Calculated properties

We ran r2SCAN+rVV10 on a lone Ni ad-atom on Ir(100) (remark: functionals disagree on its spin) and found that its closest Ir separation at the diffusion saddle point (lowest-barrier hop) is 2.32 angstrom, its saddle-point height over the outermost atom of the clean surface, lowest-energy hopping path is 1.84 angstrom, its Bader charge at the transition state of the lowest-barrier hop is 0.32 e and its magnitude of the adatom's Hirshfeld magnetic moment (spin only) at the easiest hop's transition state is 1.02 μB.